Calculated properties

We ran PBEsol on tetragonal TiZrBi (#129) and found that its mass per unit volume is 8.828 g/cm^3, its average nearest-neighbour interatomic distance is 2.868 Å, its a-axis lattice constant is 4.172 Å, its lattice parameter c is 7.522 Å and its average Ti-site bond length (5 nearest neighbors) is 2.928 Å.
When tetragonal CaIn2O4 (#139) is calculated with r2SCAN+D3(BJ), the mass per unit volume is 6.111 g/cm^3, the average nearest-neighbour interatomic distance is 2.129 Å, the a-axis lattice constant is 3.162 Å, the lattice parameter c is 18.14 Å and the average Ca-site bond length (8 nearest neighbors) is 2.546 Å.